DFT results

Rb$_2$BaCd$_2$Se$_3$S (Cm) by AM05 (remark: doubtful: it includes the strain energy of another functional's geometry) -> ΔE$_{mix}$ vs. C2/m Rb$_2$BaCd$_2$Se$_4$ and C2/m Rb$_2$BaCd$_2$S$_4$ 6.256 meV/atom
Rb$_2$BaCd$_2$Se$_2$S$_2$ (Cm) by r²SCAN -> ΔE$_{mix}$ vs. C2/m Rb$_2$BaCd$_2$Se$_4$ and C2/m Rb$_2$BaCd$_2$S$_4$ 2.323 meV/atom